First-principles data

| Compound | Symmetry | System | Functional | Remark | Result |
|---|---|---|---|---|---|
| polar orthorhombic (Pca21) HfO2 with Nd on 18.8% of the cation sites and compensating vacancies on 4.69% of the O sites | - | stress-free, one quasi-random Hf26Nd6O61 cell | DFT-PBEsol | not checked against measurements; the polar phase is strongly distorted; 4f levels left out | calculated band-gap energy (counting any defect levels) 3.57 eV |
| the gas-phase dissociative ionization e⁻ + Cr(OH)2 → Cr(OH)⁺ + OH + 2 e⁻ | - | - | r2SCAN-D4//ωB97X-D3(BJ) | not checked against measurements | 0 K thermochemical limit for the reaction 11.88 eV |
| Fe–Pt pair (neutral atoms, isolated) | - | classical trajectories on the repulsive branch of the lowest potential curve found, at the stated c.m. energy | scalar-relativistic MP2 | not checked against measurements; less sure, as one determinant describes the pair poorly; far from CCSD(T), as second order isn't enough | transport cross-section σtr at E = 100 eV 4.11 Å² |
| t-Hf0.5Zr0.5O2 (100) slab in vacuum (P42/nmc, 4 cation layers) | - | indexed with a = 3.6 Å, b = 3.6 Å, c = 5.2 Å, alternating Hf/Zr layers, no adsorbates | HSE06 on r2SCAN+rVV10 geometries | not checked against measurements | energy of the parent bulk crystal relative to the bulk monoclinic (P21/c) phase 124.3 meV per cation |
| initially bare Al(111), after adsorbing 14.5 Cl per nm² | - | 0.83 nm² cell | r2SCAN+rVV10 | a rebuilt layer, which a real surface needn't reach; from a provisional projection | mean ICOHP for Cl-Al pairs where the added Cl binds to 1 Al -7.30 eV; ⟨ICOBI⟩(Cl–Al), added Cl, CN_Al = 1 0.92 |
| interstitial O in amorphous In-Ga-Zn oxide (In:Ga:Zn = 1:3:6) | - | at a site where it rests at charge 0 as a peroxide ion, with O bonded to Zn at 1.96 Å, Zn at 1.98 Å, and O bonded to Zn at 2.01 Å, Zn at 2.07 Å | HISS | a learned potential made the glass; not checked against measurements, and a related check on crystals missed; a single hole may be bound too weakly; one site in one model; includes a lasting rearrangement of the glass | defect correlation energy U_eff -0.61 eV |
| V_OH defect (one H inside an O vacancy) in a-In-Sn-Zn-O with In:Sn:Zn = 3:1:2 | - | site average | DD-PBE0 + transition-state theory with r2SCAN prefactors | a learned potential made the glass; not checked against measurements; in r2SCAN it would probably ionise first at some sites | lg(k/s⁻¹) for the lowest-barrier H jump from metal to metal at 100 °C in charge state +1 -6.8; lg(k/s⁻¹) for the lowest-barrier H jump from metal to metal at 250 °C in charge state +1 -1.1; lg(k/s⁻¹) for the lowest-barrier H jump from metal to metal at 400 °C in charge state +1 2.1 |
| non-crystalline In–Ga–Zn oxide with [In]:[Ga]:[Zn] = 2:1:1 | - | O atom (bonded to 3 In and 1 Zn at 2.02 to 2.52 Å), pristine, quenched model 2 | LAK on r2SCAN geometries | such values missed their lab check; a learned potential made the glass | electric quadrupole coupling constant C_Q of the O-17 nucleus 3.01 MHz |
| cubic ruthenium monosilicide (RuSi) | Pm-3m, cubic | Ru self-interstitial | DFT-PBEsol | not checked against measurements | effective defect formation energy in the stoichiometric compound at 300 °C 8.11 eV |
| the gas-phase dissociation TeHCl → TeH + Cl | - | - | CCSD(T)//ωB97X-D3(BJ) | not checked against measurements | 0 K bond dissociation energy 2.44 eV |
| the gas-phase ion-pair formation e⁻ + Ge(OEt)3 → Ge(OEt)2⁻ + OEt⁺ (rearranged) + e⁻ | - | - | B2GP-PLYP-D3(BJ)//ωB97X-D3(BJ) | not checked against measurements | 0 K thermochemical limit for the reaction 7.61 eV |
| near-interface oxygen vacancy in a-HfO2/a-In2O3 | - | interface 1, depth 6.5 Å into a-In2O3, 4 indium neighbors | HISS | one site in one model; one charge is only metastable; the glass itself may hold the carrier; a charge may be bound only by the small cell; the same calculation in HSE06 missed its lab check | thermodynamic transition level ε(+1/0) relative to the valence band maximum of amorphous In2O3 3.11 eV |
| interstitial oxygen in amorphous indium gallium zinc oxide (In:Ga:Zn = 4:2:3) | - | at a site where it rests at charge 0 as a peroxide ion, with O bonded to Ga at 1.96 Å, Zn at 2.07 Å, and O bonded to Zn at 2.19 Å, In at 2.29 Å, In at 2.37 Å | HSE06 (relaxed in HSE06) | a learned potential made the glass; not checked against measurements, and a related check on crystals missed; one site in one model | charge-state transition level (-1/0) under the CBM -0.02 eV; charge-state transition level (-2/-1) under the CBM 0.93 eV; charge-state transition level (-2/0) referenced to the VBM 1.84 eV; charge-state transition level (-1/0) referenced to the VBM 2.31 eV; charge-state transition level (-2/-1) referenced to the VBM 1.36 eV |
| Si3Ge (P-4m2) with B on 12.5% of the Ge sites (1.5×10²¹ cm⁻³) | - | ordered alloy, periodic array of neutral dopants, at the undoped r2SCAN lattice, no spin-orbit coupling | LAK on r2SCAN geometries | the same calculation in HSE06 missed its lab check | optical effective mass of holes m*_opt 0.393 m₀; unscreened Drude plasma energy 2.30 eV |
| a-In-Zn-O (cation ratio In:Zn = 1:5) | - | O atom (of a hydroxyl; neighbours Zn at 2.07 Å (which has 4 O), Zn at 2.08 Å (4 O), In at 2.30 Å (5 O); H at 0.973 Å; 0.97 Å from the defect) at an O vacancy holding two H (charge +2; as one H on metal and a hydroxyl; the missing O was bonded to 3 In; nearest metals In at 2.1 Å, In at 2.2 Å, In at 2.9 Å, Zn at 3.5 Å and In at 3.6 Å) | DFT-r2SCAN | such values missed their lab check; a learned potential made the glass | electric quadrupole coupling constant C_Q of the O-17 nucleus -5.37 MHz; asymmetry ηQ of the quadrupole coupling tensor 0.37 |
| a-HfO2 (6.7 OH/nm²) | - | reaction O-H* + Hf(MeCp)2Me(OMe) → O-Hf(MeCp)2(OMe)* + CH4 (Hf(MeCp)2Me(OMe) = methoxo(methyl)bis(methylcyclopentadienyl)hafnium) at a full inhibitor layer of acetylacetone (enol) (bound by Hacac + OH* → C5H7O2* + H2O; 3.3 per nm²), simulation cell cross-section 1.19 nm² | optB88-vdW//r2SCAN+rVV10 | not checked against measurements; a surface atom is drawn up, over an unknown barrier; one patch of a glass that a learned potential made | E(adsorbed products) − E(separated reactants) -0.35 eV |